DFT results

A surface Si atom (bonded to 3 Ge, and to Cl of the adsorbate; 0.5 Å below the adsorbate-free surface's top heavy atom) beside reacted SiHCl3 (split into Cl2HSi (on Ge) and Cl (on Si)) on pristine Si₀.₅Ge₀.₅(100) with buckled dimers in a p(2×2) arrangement (θ = 0.82 nm⁻²) was studied in r²SCAN+rVV10 (remark: one random arrangement of the alloy; other products may be lower), where its shortest Si–Ge bond length equals 2.40 angstrom, its max. Si-Ge bond distance equals 2.45 angstrom and its interatomic distance of the Si-Cl bond (substrate to adsorbate) equals 2.08 angstrom.